Within rev-vdW-DF2, the dissociation of adsorbed Al(N(CH3)2)2Cl into adsorbed Al(N(CH3)2)2 and Cl on Al-terminated Ni2Al3(10-11) (remark: this method puts whole depositions too far uphill) is found to have a reaction energy with each species adsorbed separately of 0.34 eV.
Within RPBE//rev-vdW-DF2, CNH* dissociation into NH* and C* on the Al/Co-terminated CoAl(110) surface (remark: not checked against measurements) is found to have a reaction energy with each species adsorbed separately of -0.03 eV.
Within r²SCAN+rVV10//rev-vdW-DF2, the reaction Mo(N(CH3)2)4* → Mo(CH3NCH2)(N(CH3)2)3* + H* on Mo/Si-terminated tetragonal MoSi2(110) (remark: this method puts whole depositions too far uphill) is found to have a reaction energy with each species adsorbed separately of 0.10 eV.
NH(a) + O(a) → OH(a) + N(a) on Rh(100) was studied in optB88-vdW//rev-vdW-DF2 (remark: not checked against measurements), where its reaction energy with each species adsorbed separately equals 0.16 eV.
The reaction Ga-O + HBr → Ga-Br + H-O of one molecule with one Ga-O bond in a-InGaZnO4 (minimum from a search over such bonds) was studied in r²SCAN+rVV10 (remark: this method missed its lab check on reaction energies; a learned potential made the glass; the search is unsure in glasses with a metal; includes a lasting rearrangement of the glass), where its reaction energy relative to the gas-phase molecule and the pristine glass (negative = exothermic) equals -0.99 eV.
the reaction CH3NCH2* → CH3N* + CH2* on Co/Si-terminated CoSi2(110) was studied in RPBE//rev-vdW-DF2 (remark: not checked against measurements), where its reaction energy with each species adsorbed separately equals -0.65 eV.
Within RPBE//rev-vdW-DF2, the reaction CHCHCHC* → C2H2* + CHC* on Si/Ti-terminated C54-TiSi2(131) (axes a < b < c) (remark: not checked against measurements) is found to have a reaction energy with each species adsorbed separately of 0.50 eV.
CH3CH(CH2)CH3* → CH3C(CH2)CH3* + H*, Al/Cu-terminated η2-CuAl(001), axes b < c < a was studied in RPBE//rev-vdW-DF2 (remark: not checked against measurements), where its reaction energy with each species adsorbed separately equals 0.48 eV.